Simulation summary

crystal; symmetry; theory; bulk modulus K [GPa]
Hf₅Te₄ (hafnium telluride); I4/m; r2SCAN+rVV10; 88